Calculated properties

| compound | space group | system | theory | remark | γ_surf [J/m2] |
|---|---|---|---|---|---|
| orthorhombic SrCuO₂ | - | (0 0 1) surface plane, 3.9 Å film | PBE+D3(BJ) | - | 1.07 |
| tetragonal Sr₂HfSnO₆ | I4/m, tetragonal | (1 0 0) surface plane, 11.4 Å film | SevenNet-l3i5 (machine-learned potential) | - | 1.11 |
| monoclinic AgCuS₂ | P2₁/c, monoclinic | (0 1 0) surface plane, 4.8 Å film | DFT-PBEsol | doubtful: it includes the strain energy of another functional's geometry | 0.66 |
| hexagonal LiFeN | P6₃mc, hexagonal | (11-20) surface plane, 7.3 Å film | BLYP | doubtful: it includes the strain energy of another functional's geometry | 1.40 |
| AgGaNBr | R3m | (11-20) surface, 10.0 Å film | PET-OMat-S (machine-learned potential) | - | 0.10 |
| tetragonal TaTe₄ (tantalum tetratelluride) | P4/mcc, tetragonal | (1 1 0) surface plane, 9.2 Å film | DFT-PBEsol | - | 0.22 |
| rhombohedral ordered Cd₀.₅Hg₀.₅Te | R3m, rhombohedral | (11-20) surface plane, 7.1 Å film | DFT-PBE | - | 0.17 |
| alpha-quartz germania | - | (0001) surface plane, 7.6 Å film | DFT-PBEsol | - | 0.86 |
| orthorhombic AuIn₄ | Ccce, orthorhombic | (1 1 0) surface plane, 5.7 Å film | SevenNet-0 (machine-learned potential) | - | 0.27 |
| RuPdSi2 | P21 | (001) surface, 9.4 Å film | DFT-PBE | doubtful: it includes the strain energy of another functional's geometry | 1.70 |
| ReSTe | F-43m | (001) surface, 15.0 Å film | DFT-PBE | doubtful: it includes the strain energy of another functional's geometry | 0.49 |
| Rb2SiF6 | Fm-3m | (110) surface, 12.2 Å film | DFT-PBE | - | 0.17 |
| hexagonal lithium phosphide | P6₃/mmc, hexagonal | (10-10) surface plane, 7.3 Å film | MACE-MPA-0+D3(BJ) (machine-learned potential) | - | 1.74 |
| vanadium aluminum carbide MAX phase | P6₃/mmc, hexagonal | (11-20) surface plane, 5.8 Å film | PET-OMat-S (machine-learned potential) | - | 2.82 |
| tetragonal In₂GaAs₃ | I-4m2, tetragonal | (1 0 0) surface plane, 4.2 Å film | PET-MAD-S 1.6 (machine-learned potential) | - | 0.49 |
| orthorhombic ordered BaGe₀.₅Si₀.₅ | Amm2, orthorhombic | (0 1 0) surface plane, 5.0 Å film | DFT-PBEsol | - | 0.74 |